We ran DD-RSH-CAM on Si-site Zr in Si2CN4 in Aea2 (remark: this charge state isn't settled) and found that its nearest-neighbour Zr–N distance, charge state +1 is 1.98 Å, its distance of the Zr atom from the lattice site, charge +1 is 0.23 Å, its nearest-neighbour Zr–N distance, charge state 0 is 2.01 Å, its distance of the Zr atom from the lattice site, charge 0 is 0.27 Å, its nearest-neighbour Zr–N distance, charge state -1 is 2.09 Å and its distance of the Zr atom from the lattice site, charge -1 is 0.45 Å.